Within PET-OMAD-S (machine-learned potential), Si3GeO8 in P-4 is found to have a mixing enthalpy with respect to I-42d SiO$_2$ and I-42d GeO$_2$ of 10.05 meV atom⁻¹.